Calculated properties

Al3Sc (Pm-3m), L12 structure, in compression along [111], other stresses relaxed / r2SCAN (remark: not checked against measurements; in r2SCAN an instability sets in before the peak) / first-peak true compressive stress of the perfect crystal 44.6 GPa / nominal compressive strain at the stress maximum 19 % / ideal strength to Young's modulus ratio 0.223
BAs (F4̄3m), under [110] uniaxial compressive stress / HSE06 on r²SCAN geometries (remark: not checked against measurements; a rough estimate, from a coarse k-mesh) / ideal strength in compression (estimated at the strain where the r2SCAN stress peaks) 83.8 GPa